r2SCAN gives BaNi2Ge2 (I4/mmm) a cell volume per atom of 20.3 A^3/atom.